According to DFT (r2SCAN), B₂Fe₄MnP (I4/mcm) has a minimum unscreened plasma energy over polarizations of 3.43 eV and a lowest bulk plasmon energy of 22.87 eV.